Calculated properties

Fe$_{3}$LiNa$_{2}$O$_{6}$ in C2/m was studied in DFT-r2SCAN, where its largest spin moment on one atom equals 4.062 μB. cubic perovskite BaNbO$_{3}$ (pressure: 15 GPa) was studied in rMS-RPBEl, where its density of states within about 0.2 eV of the Fermi level equals 0.226 states/eV per atom. Within optPBE-vdW, Au$_{2}$BO$_{4}$Sc in I$\bar{4}$ (constrained to the Ag$_{2}$ScBO$_{4}$ lattice) is found to have a density of states within about 0.2 eV of the Fermi level of 0.279 states/eV per atom. HfO$_{4}$V in I4$_{1}$md was studied in DFT-r2SCAN, where its density of states within about 0.4 eV of the Fermi level equals 0.244 states/eV per atom, its spin polarisation near the Fermi level equals 99.95 % and its largest spin moment on one atom equals 0.900 μB. Cs2RbKF4 in P2/m was studied in HSE12s, where its bulk modulus equals 26 GPa. AuInZr in F$\bar{4}$3m (biaxial ε$_{∥}$ = -1.5%, (111) plane) was studied in GLLB-SC, where its calculated band gap equals 0.48 eV. BaNiP$_{2}$V in I$\bar{4}$m2 was studied in optB88-vdW, where its density of states within about 0.2 eV of the Fermi level equals 0.430 states/eV per atom, its spin polarisation near the Fermi level equals 51.84 % and its largest spin moment on one atom equals 0.959 μB. Within DFT-PBEsol, A15 IrNb$_{3}$ is found to have a bulk modulus of 241 GPa. Within DFT-PBEsol, Cu$_{3}$Hf$_{3}$Mo$_{2}$Ti$_{3}$W in Imm2 is found to have a longitudinal speed of sound in a polycrystal of 4.790 km/s, a transverse speed of sound in a polycrystal of 2.410 km/s and an elastic Debye temperature of 320.3 K. Within DFT-PBEsol, FePdCu2 in P4mm (+2% uniaxial strain along [100]) is found to have a lowest optical phonon at the zone centre (negative if imaginary) of 125.0 cm⁻¹. Mn$_{2}$PtW in P4/mmm (uniaxial strain ∥ [110]: +1.6%, transverse dimensions constant) was studied in PBEsol+SOC, where its calculated band gap equals 0.00 eV. hcp Lu was studied in DFT-r2SCAN, where its lattice constant a equals 3.505 Å, its lattice constant c equals 5.451 Å, its density equals 10.02 g/cm³, its mean distance to the nearest neighbour equals 3.394 Å, its shortest distance from Lu to its first shell of neighbours equals 3.394 Å and its longest distance from Lu to its first shell of neighbours equals 3.505 Å. In experiments on it, a = 3.503, c = 5.551 Å (α, hcp) and the density is 9.835 g/cm³ (given as specific gravity). A15 Mo$_{3}$Sn ((001)-plane biaxial strain: -3%, cell clamped out of plane) was studied in HISS, where its density of states within about 0.2 eV of the Fermi level equals 0.428 states/eV per atom, its energy relative to the unstrained cell equals 62.23 meV/atom and its mean in-plane stress, positive in tension equals -22.10 GPa. Cu$_{6}$SiZn in P$\bar{6}$m2 was studied in DFT-r2SCAN, where its formation energy equals -0.07 eV per atom. Within MS1, NiNbAl2 in P4/mmm is found to have a formation energy of -0.43 eV per atom. HgZn7S6Te2 in P3m1 (+3% biaxial strain in the (0001) plane) was studied in DFT-r2SCAN, where its volume equals 23.4 Å³ per atom. Ti2GaN in R-3m (at 5 GPa) was studied in PET-OMAD-S (machine-learned potential), where its volume equals 12.3 Å³ per atom. Within DFT-PBEsol, Ag$_{3}$Pt$_{2}$Y in Imm2 is found to have a density of states within about 0.2 eV of the Fermi level of 0.286 states/eV per atom, a shear modulus (Hill average) of 54.57 GPa, a Young's modulus (Hill average) of 145.3 GPa, a Drude plasma energy (mean over directions) of 3.798 eV, a resistivity times mean free path, ρλ (mean over directions) of 21.24 10⁻¹⁶ Ω m² and a Poisson's ratio (Hill average) of 0.332. Sc2NbVSi2 in P-4m2 was studied in WC (remark: doubtful), where its largest spin moment on one atom equals 0.057 μB. Within MACE-MPA-0 (machine-learned potential), CaPtRuSi$_{2}$ in I$\bar{4}$m2 is found to have a bulk modulus of 123 GPa. Within MN15, BGaInP$_{3}$ in P3m1 ((0001)-plane biaxial strain: +1%, cell clamped out of plane) is found to have a calculated smallest direct gap of 2.456 eV. Within GFN1-xTB (tight binding), Pb$_{5}$Se$_{4}$Te in R$\bar{3}$m ((0001)-plane biaxial strain: +2%, cell clamped out of plane) is found to have an energy relative to the unstrained cell of 13.46 meV/atom and a mean in-plane stress, positive in tension of 3.864 GPa. Within vdW-DF-C09, AgBrCl in P21/m (-1% uniaxial strain along [010]) is found to have a volume of 24.6 Å³ per atom. Within PET-OMAD-S (machine-learned potential), SrCuSeF in P4/nmm (on the lattice of SrCuSF) is found to have a lowest optical phonon at the zone centre (negative if imaginary) of 71.69 cm⁻¹.